DFT results

trigonal Mn$_{2}$Ga$_{2}$Sn(0001) surface [P$\bar{3}$m1], d$_{slab}$ = 14.9 Å
functional: LDA
magnetic moment per atom: 0.94 μB per atom

tetragonal tantalum monoarsenide (TaAs) [I4$_{1}$md], Cd-for-Ta substitution (CdTa), 1 in every 18 substituted
functional: HSE
theoretical ε(lowest unoccupied) − ε(highest occupied): 0.000 eV

MgAl2Se4 [I-4], neutral Se interstitial, 56-atom cell, from the pure elements
functional: SevenNet-l3i5 (machine-learned potential)
E$_{form}$: 1.51 eV

tetragonal HfZr$_{2}$TiN$_{4}$(110) surface [P4mm], d$_{slab}$ = 6.7 Å
functional: HSE
work function Φ: 2.09 eV

PdNi3GeSi [P3m1], Au substituting for Pd, 1 in 6
functional: N12
average DOS within approximately ±0.4 eV of the Fermi level: 0.490 states/eV per atom

orthorhombic copper germanium selenide
functional: LDA
remark: doubtful: the average over energy may be far from the value at the Fermi level itself, and can even change the other way
average DOS within approximately ±0.4 eV of the Fermi level: 0.206 states/eV per atom

tetragonal Sc$_{2}$NiAg [P4/mmm], neutral Sc vacancy (VSc), 32 atoms per supercell
functional: GGA-PBEsol
average DOS within approximately ±0.4 eV of the Fermi level: 0.736 states/eV per atom

orthorhombic lutetium scandium oxide (LuScO$_{3}$) [Pnma], (100) face, d$_{slab}$ = 11.3 Å
functional: HSE
theoretical minimum vertical band gap: 4.625 eV

monoclinic barium metatantalate (BaTa$_{2}$O$_{6}$) [C2/m]
functional: r²SCAN
heat of formation: -3.22 eV atom⁻¹

orthorhombic Ca$_{2}$Pt$_{4}$GaSi$_{3}$ [C222]
functional: GGA-PBEsol
cell parameter a: 5.886 Å
length of lattice vector b: 5.889 Å
c: 10.05 Å

CsUTiTe5 [Pmma], neutral Te vacancy (4-fold site), 32-atom cell, from the pure elements
functional: r²SCAN
remark: doubtful: it includes the strain energy of another functional's geometry
E$_{form}$: 0.94 eV

hexagonal yttrium disilicide, Ag-for-Y substitution (AgY), 1 in every 8 substituted
functional: r²SCAN
ΔE$_{sub}$: 3.75 eV

orthorhombic CrMnSb$_{2}$O$_{8}$(010) surface [Cmmm], d$_{slab}$ = 9.9 Å
functional: HSE
remark: not the ground state
theoretical band gap E$_{g}$: 2.19 eV

Co4CuSe8 [F-43m]
functional: MACE-MPA-0 (machine-learned potential)
remark: without LO-TO splitting
highest optical phonon frequency at Γ: 253 cm-1

trigonal Au$_{3}$InBi [P3m1]
functional: r²SCAN
average DOS within approximately ±0.4 eV of the Fermi level: 0.339 states/eV per atom

alpha-Ti$_{3}$C$_{2}$Si, Ga-for-Si substitution (GaSi), 1 in every 8 substituted
functional: r²SCAN
cell parameter a: 3.070 Å
c: 17.73 Å
average distance from the dopant site to its 6 nearest neighbors: 2.738 Å
change in cell volume per atom: 0.479 %